ωB97M-V/SMD//B3LYP-D4 predicts that aqueous-phase scission of the silicon–oxygen bond in Si(OSiH₃)₃-OH (a molecular model for SiO₂) by the HF₂⁻ ion (1 M etchant, 3 more waters treated explicitly, associative channel) (remark: this method missed its lab check) has a gas-phase electronic component of the free-energy barrier at 25 °C of -105.4 kJ mol⁻¹, an implicit solvation contribution to the free energy barrier at 25 °C of 76.4 kJ mol⁻¹, a zero-point vibrational energy (ZPVE) contribution to the Gibbs energy of activation at 25 °C of 12.7 kJ mol⁻¹, a thermal enthalpy correction to ΔG‡ (excluding ZPE) at 25 °C of -4.4 kJ mol⁻¹ and an entropy term (-TΔS) of the free energy barrier at 25 °C of 67.3 kJ mol⁻¹.
rev-vdW-DF2 predicts that MoO2(CH3C(O)CC(CH3)O)(acac) adsorbed on Mo(110) (acac: acetylacetonate) (remark: close to its periodic image, so may depend on the cell's size) has a Bader net charge Q_ads of -4.46 e, a work function change upon adsorption at one adsorbate per 1.75 nm² of -0.76 eV and a highest harmonic vibrational frequency of the adsorbate of 3079 1/cm.